DFT results

Li2RaP2 (space group I4/mmm)
functional: r²SCAN
P–P nearest-neighbor distance: 2.31 Å
NN Li–P separation: 2.66 Å
NN Li–Ra separation: 3.39 Å

monoclinic MgTcCl6 (space group No. 12)
functional: r2SCAN+rVV10
NN Tc–Cl separation: 2.34 Å
NN Mg–Cl separation: 2.46 Å

trigonal Zn4V2O9 (space group No. 165)
functional: r²SCAN
NN V–O separation: 1.76 Å
NN Zn–O separation: 1.94 Å

tetragonal CaTaRu2 (space group No. 123)
functional: r²SCAN
NN Ta–Ru separation: 2.68 Å
NN Ca–Ru separation: 3.01 Å

monoclinic CaCuPtO4 (space group No. 15)
functional: r²SCAN
NN Cu–O separation: 1.93 Å
NN Pt–O separation: 2.01 Å
NN Ca–O separation: 2.24 Å

orthorhombic Mn4ZnGa3 (space group No. 47)
functional: r²SCAN
NN Mn–Ga separation: 2.66 Å
NN Mn–Zn separation: 2.68 Å

VFeNi6 (space group P4/mmm)
functional: r²SCAN
Ni–Ni nearest-neighbor distance: 2.47 Å
NN V–Ni separation: 2.47 Å
NN Fe–Ni separation: 2.49 Å

cubic Ra2YReO6 (space group No. 225)
functional: r²SCAN
NN Re–O separation: 1.98 Å
NN Y–O separation: 2.26 Å
NN Ra–O separation: 3.00 Å

tetragonal La2Ni2Sb (space group No. 127)
functional: r²SCAN
Ni–Ni nearest-neighbor distance: 2.42 Å
NN La–Ni separation: 2.94 Å
NN Ni–Sb separation: 2.96 Å

tetragonal Sc2VGaC (space group No. 123)
functional: r²SCAN
NN V–C separation: 2.00 Å
NN Sc–C separation: 2.24 Å
NN Sc–Ga separation: 3.01 Å

hexagonal HfBeB (space group No. 187)
functional: r²SCAN
NN Be–B separation: 1.95 Å
NN Hf–Be separation: 2.59 Å

monoclinic Tl2PuBr2Cl4 (space group No. 12)
functional: r2SCAN+rVV10
NN Pu–Cl separation: 2.59 Å
NN Pu–Br separation: 2.75 Å
NN Tl–Cl separation: 3.24 Å